Calculated properties

| crystal | symmetry | system | theory | remark | result |
|---|---|---|---|---|---|
| unmodified gold (111) | - | ordered monolayer of the thiol C11H25NS (R-SH → RS* + ½ H2, R = 11-aminoundecyl), coverage 3.92 molecules nm⁻², 2 per surface cell | BEEF-vdW on rev-vdW-DF2 geometries | not checked against measurements; without the metal adatoms that real thiolates bind; without the herringbone reconstruction | reaction energy per molecule relative to the uncoated surface and gas-phase molecules (negative = favorable) -0.82 eV |
| α-Al2O3 | R-3c | F on O's site next to F on O's site, charge -2, atom: F with 3 Al at 1.78 to 2.16 Å, 1 F at 2.13 Å and 1 O at 2.27 Å, part of the defect | PBEsol ΔSCF on r²SCAN geometries | such values missed their lab check, which had only other elements | ΔEB(F 1s) relative to F_O (q = +1) -3.38 eV |
| pristine TiN(100) against an amorphous SiO2 surface carrying 4.1 OH groups per nm² | - | initial uptake of bis(tert-butylimido)bis(dimethylamido)molybdenum after the inhibitor butylphosphonic acid (100 Pa; a layer with a one-molecule gap in each cell wherever it stays), under 10 Pa of precursor | transition-state theory on optB88-vdW//r²SCAN+rVV10 (no better than guessing on published processes) | r2SCAN+rVV10 missed its lab check on sticking probabilities; first steps on ideal surfaces, not a film's selectivity; one patch of a glass that a learned potential made; the slab has a lower form; this approach missed its lab check on selectivity; uptake on SiO2 is rough; uptake on TiN(100) may be too low | lg of the uptake rate on TiN(100) relative to that on SiO2, at 150 °C -53.4; lg of the uptake rate on TiN(100) relative to that on SiO2, at 250 °C -43.4; lg of the uptake rate on TiN(100) relative to that on SiO2, at 350 °C -36.3 |
| the gas-phase dissociative electron attachment e⁻ + C2H5Br → CH2BrCH2 + H⁻ | - | parent molecule: bromoethane | r²SCAN-D4//ωB97X-D3(BJ) | not checked against measurements | Eth (thermochemical, 0 K) 3.29 eV |
| gaseous RuCl3Br⁻ | - | quartet, anion of: bromotrichlororuthenium | B2GP-PLYP-D3(BJ)//ωB97X-D3(BJ) | - | spin-state splitting E_sextet − E_quartet (no ZPE) 0.15 eV; ΔE_elec (doublet − quartet) 0.41 eV |
| Li2AgGe | R-3m, No. 166 | r2SCAN-relaxed structure | HSE06 | - | ρλ along the a axis at constant λ 17.1 ×10⁻¹⁶ Ω m²; ρ₀λ product along c (constant mean free path approximation) 75.5 ×10⁻¹⁶ Ω m²; ratio λ/⟨σ⟩ of mean free path to direction-averaged conductivity (constant λ) 23.1 ×10⁻¹⁶ Ω m² |
| amorphous oxide of Ga and Zn in the atomic ratio 1:5 | - | O atom (neighbours Ga at 1.82 Å (which has 3 O), Zn at 1.93 Å (4 O), Zn at 2.09 Å (4 O); 2.88 Å from the defect) at an O vacancy (charge +1; the missing O was bonded to 1 Ga and 3 Zn; nearest metals Ga at 1.7 Å, Zn at 1.9 Å, Zn at 2.2 Å, Zn at 2.7 Å and Zn at 3.3 Å) | r²SCAN | not checked against measurements; a learned potential made the glass; the structure isn't a minimum in HSE06; this form is never the stable one in HSE06 | isotropic component of the ¹⁷O hyperfine tensor -27.6 MHz; principal ¹⁷O hyperfine coupling constant of smallest magnitude -12.1 MHz; intermediate-magnitude principal value of the ¹⁷O hyperfine tensor -12.4 MHz; ¹⁷O hyperfine tensor eigenvalue of greatest magnitude -58.3 MHz |
| Zr2P | Cmmm, No. 65 | - | RPBE//rev-vdW-DF2 | not checked against measurements | formation energy from the elements (from solid Zr and black phosphorus) -1.1 eV per atom |
| gaseous MoMeF4⁻ | - | triplet, anion of: tetrafluoro(methyl)molybdenum | B2GP-PLYP-D3(BJ)//ωB97X-D3(BJ) | the singlet is spin-contaminated, so the true gap is probably about twice this | singlet–triplet electronic energy gap (ES − ET) 0.42 eV |
| (20-23)[1-210] symmetrical tilt boundary in hexagonal close-packed titanium | - | - | r²SCAN + Landauer transport | this method missed its lab check | Sharvin-corrected specific resistance 1.84 fΩ m²; mean reflection coefficient for electrons 53.9 %; specific Landauer conductance (per unit area) 0.2931 ×10¹⁵ S/m² |
| clean 2×1-reconstructed Ge(001) surface | - | band of the Ge-H stretch of GeH bonded to three Ge (one mode per cell) at the reacting site after the step Si2H6(g) → Si2H5* + H* (at neighbouring atoms of two dimers in one row (bare Ge and bare Ge)), cell area 2.6 nm² | r²SCAN+rVV10 | not checked against measurements; this method's intensities are noisy on Si and Ge, and weak ones by twofold or more; the product may have lower forms | absolute IR intensity A per cell (E-field perpendicular to the surface) 23 km/mol |
| HCl-mediated Sn–O bond scission in aqueous Sn(CH3)(OH)2-OSn(OH)2CH3 (a molecular model of a tin-oxo photoresist) | - | 1 M pre-complexed etchant, +3 explicit H2O, new metal-ligand bond forms first | LC-ωPBE-D3(BJ)/SMD//B3LYP-D4 | this method missed its lab check; the change with temperature is unreliable; the metal has fewer neighbors than in many solids, so may react far more easily than its film; the metal may hold too few waters; ωB97M-V's barriers on metals are below measured ones; forms with a further bridge, which can be much lower, were left out | per-bond log10 TST rate (rate in s⁻¹) for 1 M preassociated etchant at T = 80 °C 8.6 |
| Cu2O(100) with 5.6 bridging OH per nm² (a model of copper's native oxide) versus amorphous SiO2 with 4.1 OH per nm² | - | initial uptake of MoCl5 after the inhibitor aniline (100 Pa; a layer with a one-molecule gap in each cell wherever it stays), precursor at 10 Pa | transition-state theory on optB88-vdW//r²SCAN+rVV10 (no better than guessing on published processes) | r2SCAN+rVV10 missed its lab check on sticking probabilities; first steps on ideal surfaces, not a film's selectivity; one patch of a glass that a learned potential made; the limits are for a further step that takes 1 s or no time; the slab has a lower form; this approach missed its lab check on selectivity; uptake on SiO2 may be too low; uptake on oxidised Cu is rough | lower-bound log₁₀ uptake-rate ratio, oxidised Cu/SiO2, at 400 °C -0.7; upper estimate of the log10 relative uptake rate, surface-oxidized Cu versus SiO2, at 400 °C 0.4 |
| clean TiN(100) surface | - | MoCl5 adsorbed on a full inhibitor layer of trichloro(propyl)silane (bound by Si(nPr)Cl3 → SiC3H7Cl2* + Cl*; 1.7 per nm²), less one molecule per cell,, lateral cell area 1.78 nm², under 10 Pa of gas | transition-state theory on optB88-vdW//r²SCAN+rVV10 | not checked against measurements; its electronic state is in doubt; with estimated vibrations | log10 θeq of the intact molecule at 400 °C, neglecting reactions 0.0 |
| gaseous 2-C4F8 | - | name: (E)-octafluoro-2-butene | B2GP-PLYP-D3(BJ)//ωB97X-D3(BJ) | the ion is twisted about the double bond | AEA 0.82 eV |
| gas-phase protolysis Pt(CH3)3Cp + HCOOH → Pt(HCOO)(CH3)2Cp + CH4 | - | - | transition-state theory with Eckart tunneling on PW6B95-D3(BJ)//ωB97X-D3(BJ) | the same calculation in ωB97M-V missed its lab check on rates | log10 k at 100 °C (high-pressure limit, k in cm³ molecule⁻¹ s⁻¹) -33.7; log10 k at 200 °C (high-pressure limit, k in cm³ molecule⁻¹ s⁻¹) -30.0; log10 k at 300 °C (high-pressure limit, k in cm³ molecule⁻¹ s⁻¹) -27.5; log10 k at 400 °C (high-pressure limit, k in cm³ molecule⁻¹ s⁻¹) -25.7 |
| gaseous SiBr(OMe)2 | - | name: bromodimethoxosilicon | ωB97X-D3(BJ) | - | Hirshfeld partial charge on silicon 0.38 e; Hirshfeld partial charge on bromine -0.13 e; Hirshfeld q(OMe) per ligand -0.13 e; spin population (Hirshfeld) of the silicon atom 0.66; spin population (Hirshfeld) of the bromine atom 0.15; Hirshfeld spin population ρs of each OCH₃ ligand 0.1 |
| CH2NHCHC/Ni(111) adsorption system | - | - | r²SCAN+rVV10//rev-vdW-DF2 | the same calculation in rev-vdW-DF2 missed its lab check | formation energy relative to CH4(g), NH3(g) and H2(g) 4.20 eV |
| glassy HfSiO4 | - | one H2O molecule | r²SCAN on r²SCAN+rVV10 geometries | not checked against measurements; a learned potential made the glass; for the intact gas, which may also react with the glass; in some cells a lower path may be missing, or the barrier is only a lower bound for its path, or the gas only turns or shifts at the saddle, or one of the path's saddles is unconfirmed, so the barrier may be too low | gas permeation barrier, taken as the maximum insertion energy along the easiest path through the glass with respect to the free gas (median of 5 supercells) 0.55 eV; 5-cell median of the bottleneck energy on the easiest diffusion path through the glass, relative to the most stable site 1.59 eV |
| NiSi | Pnma, No. 62 | interstitial Ti (Ti_{i}) | optB86b-vdW on r²SCAN geometries | not checked against measurements; it pushes an atom of Ni off its site | Ti defect formation energy (reference: elemental bulk Ti) 1.66 eV |
| gas-phase dissociative ionization e⁻ + ZnEt → Zn + C2H5⁺ + 2 e⁻ | - | - | ωB97M-V//ωB97X-D3(BJ) | not checked against measurements | Eth (thermochemical, 0 K) 8.41 eV |
| monoclinic HfO2 | P2_1/c, No. 14 | interstitial Co (Co_{i}), overall spin moment 1 μB when the defect charge is -2, 0 μB when it is -3 | DD-r²SCAN + one-dimensional multiphonon theory with HSE06 coupling | one charge is never the lowest (negative U); may be a broken-symmetry spin state; other routes probably dominate; such values missed their lab check badly, and real capture can be far faster | σn (direct multiphonon, 300 K, q = -2) 9e-21 cm² |
| N on O's site in amorphous InGaZnO4 | - | mean over 3 sites with 3 In + 1 Zn around the defect's anion, Fermi level at the conduction band minimum, against ½N2 and ½O2 | HSE06 | a learned potential made the glass; not checked against measurements, and a related check on crystals missed; a single hole may be bound too weakly | E^f (q = 0) 4.86 eV |
| Ti-alloyed polar Pca2₁ HfO2 with Ti on 18.8% of cation sites | - | zero stress, one Hf26Ti6O64 SQS supercell, coherent switching, oxygen moving across the cation planes, Pbcm pathway | r²SCAN+rVV10 | this method missed its lab check; real films switch at far lower fields | intrinsic Ec from the steepest slope of the path (forward) 14.4 MV/cm; intrinsic coercive field from the maximum slope of the switching path, backward 14.4 MV/cm |